Computed values

[r²SCAN+U] FeO3Tl in Pnma, no. 62: maximum local magnetic moment = 3.96 μB, spontaneous magnetization = 0.00 T, energy of the lowest non-ferromagnetic order relative to the ferromagnetic state = -189 meV per magnetic atom
[r²SCAN+rVV10] SSn2Te (001) in Pm, no. 6: surface formation energy = 0.25 J m-2
[G0W0@r²SCAN] 3C-SiC in F-43m: theoretical min. direct gap (G0W0, incl. SOC) = 6.02 eV, theoretical offset of the smallest direct gap above the band gap in G0W0 with SOC = 3.46 eV
[r2SCAN meta-GGA] CoEr2Ge2 in C2/m, no. 12: shear modulus = 62 GPa, elastic modulus (E) = 153 GPa